Calculated properties

Crystal	Space group	Case	Method	Remark	Energy relative to the unstrained cell [meV/atom]	Mean in-plane stress, positive in tension [GPa]
WSe3	P4/mbm	-0.75% biaxial strain in the (001) plane	GFN1-xTB (tight binding)	doubtful: it relaxed to a cell whose proportions differ from the given one's by over 8%	0.171	-0.105
39R-carborundum	-	(11$\bar{2}$0)-plane biaxial strain: +1.5%	DFT (PBEsol)	-	7.550	7.913